First-principles data

Task: estimate the r2SCAN+rVV10 result for gallium iodate (P6₃).
Answer: magnetization M 0.00 μ_B/atom

Task: estimate the r²SCAN result for interstitial N in SrAl2O4 (P63) (remark: with one O atom pushed out of its site).
Answer: binding energy of a single interstitial N atom -4.03 eV and ΔV on adding one N atom 4.3 Å³

Task: estimate the r²SCAN result for Ba₂AlGe₂ (Immm).
Answer: magnetization M 0.00 μ_B/atom

Task: estimate the r²SCAN result for OsZn₈Ge₇As₁₂P₄ (P1).
Answer: calculated band gap 0.42 eV

Q: What does r²SCAN give for the (10-17) La₄ZrN₄ surface (R-3m)?
A: The E_vac − EF is 2.46 eV.

Q: What does r²SCAN give for the (0001) Zr₁₀Ir₃Pt₃ surface (P-62m) (remark: on the ZrPt side of (0001), nearest to Zr)?
A: The r2SCAN H₂S* dissociation barrier is 0.13 eV and the energy of the H₂S dissociation transition state with the r2SCAN functional is -0.734 eV.

Task: estimate the r²SCAN result for TiVI₆ (R3).
Answer: K0 9 GPa

Q: What does r2SCAN+rVV10 give for MgBeSn₂P₄ (I-4)?
A: The magnetization M is 0.00 μ_B/atom.

Task: estimate the r²SCAN result for Hf3IrCu2 (P-3m1).
Answer: enthalpy of formation -0.49 eV atom⁻¹

Task: estimate the HSE result for BaSrMgTeO₆ (F-43m).
Answer: calculated Eg (direct) 4.34 eV, theoretical density 6.08 g/cm^3 and energy relative to the most stable decomposition products 10 meV atom⁻¹

Task: estimate the r2SCAN+rVV10 result for the (110) Cu₃NbTe₂Se₂ surface (Cmm2) (remark: may be polar).
Answer: γ_surf 0.71 J m-2

Task: estimate the r2SCAN+rVV10 result for NaInCl4 (C2/m).
Answer: G-modulus 9 GPa and Young's modulus E 24 GPa

Task: estimate the HSE result for BaSi₃O₄ (P-62c).
Answer: calculated Eg (direct) 2.47 eV and calculated electronic band gap Eg with SOC included 2.20 eV

Q: What does HSE06 with spin-orbit coupling give for BaSnTeO₆ (P312)?
A: The offset of the lowest direct bandgap above the fundamental bandgap (HSE06 hybrid functional with spin–orbit interaction) is 0.07 eV and the SOC-induced band gap narrowing (HSE06) is 0.01 eV.

Q: What does r²SCAN give for the (321) Nb₆IrAu surface (Pm-3)?
A: The γ_surf is 2.61 J m-2.

Task: estimate the r²SCAN result for Sr7Pa4HfF44 (P1) (remark: the magnetic order is undecided).
Answer: maximum local moment m_max 0.58 Bohr magnetons, spontaneous magnetization 0.03 T and energy advantage of parallel spin alignment over the best alternative arrangement 0.0 meV per magnetic atom